{"formula": "cubic double perovskite strontium aluminum niobate", "xc": "HSE06", "calculated band gap [eV]": 4.6}